Computed values

Formula	Space group	Functional	Reflectance dip wavelength [nm]	Reflectivity at the bottom of the spectral dip [%]
Y3Pt8Cu	R3m	r2SCAN meta-GGA	720	52
Y3Sc	P-6m2, hexagonal	r2SCAN meta-GGA	670	52
Ca2Mg3Au2Al	Cm, monoclinic	r2SCAN meta-GGA	590	60
Y3Zn2Al4	C2/m	r2SCAN meta-GGA	530	42
Ba2Sr6IrPt	Fm-3m	r2SCAN meta-GGA	410	42
TaNi2Cu	I4/mmm, tetragonal	r2SCAN meta-GGA	450	50
BaPt4B	P6/mmm, hexagonal	r2SCAN meta-GGA	420	46
Th2CP	R-3m, rhombohedral	r2SCAN meta-GGA	500	31
LaPdGa3	Cmcm, orthorhombic	r2SCAN meta-GGA	460	47
BaNi2P2	Fddd, orthorhombic	r2SCAN meta-GGA	460	26
CaNi2Ir3	P6/mmm, hexagonal	r2SCAN meta-GGA	600	64
GdNi2O4	Fd-3m	r2SCAN+U	490	4